Computed values

With r²SCAN+U, we obtain for Li$_{2}$NiMnO$_{4}$ (P2/m) a mass density of 4.62 g/cm³ and an energy relative to competing phases of 38 meV/atom.

Calculations on Mg$_{6}$CoGe$_{2}$H$_{6}$ (P-3m1) with r²SCAN yield a mass density of 3.08 g/cm³, an energy relative to competing phases of 23 meV/atom, a cohesion energy of 2.74 eV per atom and a total density of states (TDOS) at E$_{F}$ of 0.08 per eV per atom.

Calculations on MgAl2Te4 (I-4) with r²SCAN+rVV10 yield a mass density of 4.34 g/cm³ and a cohesion energy of 3.45 eV per atom.

Calculations on Lu$_{2}$BeZn (Fm-3m) with r²SCAN yield a mass density of 9.02 g/cm³, an energy relative to competing phases of 71 meV/atom, a cohesion energy of 3.65 eV per atom and a total density of states (TDOS) at E$_{F}$ of 0.63 per eV per atom.

With r²SCAN, we obtain for Zn(SeCN)$_{2}$ (P2$_{1}$2$_{1}$2$_{1}$) a mass density of 2.84 g/cm³ and a cohesion energy of 4.34 eV per atom.

Calculations on TlCa2Nb3O10 (P21/c) with r²SCAN yield a mass density of 5.42 g/cm³, an energy relative to competing phases of 8 meV/atom and a cohesion energy of 6.29 eV per atom.

Calculations on CuTh$_{2}$Te$_{6}$ (Pm) with r²SCAN+rVV10 yield a mass density of 7.66 g/cm³, an energy relative to competing phases of -9 meV/atom, a cohesion energy of 4.56 eV per atom and a total density of states (TDOS) at E$_{F}$ of 0.11 per eV per atom.

Calculations on Pt$_{12}$ZnGa$_{3}$ (Im-3m) with GGA-PBEsol yield a mass density of 18.49 g/cm³ and a total density of states (TDOS) at E$_{F}$ of 0.74 per eV per atom.

Calculations on GaGeTe (R-3m) with r²SCAN+D4 yield a mass density of 5.37 g/cm³ and an energy relative to competing phases of -3 meV/atom. Measurements on it find a density of 5.3 g/cm³ (rhombohedral, directly measured, below X-ray density).

Calculations on NaTaMoO6 (Cm) with r²SCAN+rVV10 yield a mass density of 5.48 g/cm³, an energy relative to competing phases of 73 meV/atom and a cohesion energy of 6.12 eV per atom.

With r²SCAN, we obtain for TcIr$_{3}$ (P6$_{3}$/mmc) a mass density of 19.81 g/cm³, an energy relative to competing phases of 24 meV/atom, a cohesion energy of 7.08 eV per atom and a total density of states (TDOS) at E$_{F}$ of 0.90 per eV per atom.

Calculations on Li6TlSi (P4/mmm) with r²SCAN yield a mass density of 3.48 g/cm³, an energy relative to competing phases of 28 meV/atom, a cohesion energy of 2.27 eV per atom and a total density of states (TDOS) at E$_{F}$ of 0.33 per eV per atom.